SnPb2SSe2 (P-3m1, trigonal), (11-20) face, slab thickness = 4.2 Å; r2SCAN; mean distance to the nearest neighbour: 2.725 Å; distance between the film's outermost nuclei: 2.134 Å; shortest distance between two atoms: 2.724 Å